DFT results

Ni3Cu [I4/mmm] | r²SCAN | real part of the dielectric function at 633 nm: -13 | ε_2 at 633 nm: 18
ZrRuPtIn [No. 119] | r²SCAN | real part of the dielectric function at 633 nm: 12 | ε_2 at 633 nm: 26
Ta2RuAu [I4/mmm] | r²SCAN | real part of the dielectric function at 633 nm: 0.71 | ε_2 at 633 nm: 34
Na2CuSe2 [Cmc21] | r²SCAN | real part of the dielectric function at 633 nm: 1.6 | ε_2 at 633 nm: 2.9
PtPb4 [P4/nbm] | r²SCAN | real part of the dielectric function at 633 nm: -15 | ε_2 at 633 nm: 19
RuSi [C2/m] | r²SCAN | real part of the dielectric function at 633 nm: 9.0 | ε_2 at 633 nm: 13
YRh4ZnIn2 [P4/mmm] | r²SCAN | real part of the dielectric function at 633 nm: 0.61 | ε_2 at 633 nm: 22
Sc2RuPt [No. 225] | r²SCAN | real part of the dielectric function at 633 nm: -5.7 | ε_2 at 633 nm: 10